Computed values

Q: What does HSE06 at r2SCAN's lattice give for Y at the Ti position next to the H interstitial in anatase titanium dioxide (charge 0, C1 but nearly Cs symmetry)?
A: The bond length H-O (at the defect) is 0.968 Å and the distance H···O (to the nearest acceptor that the defect's H faces) is 2.068 Å.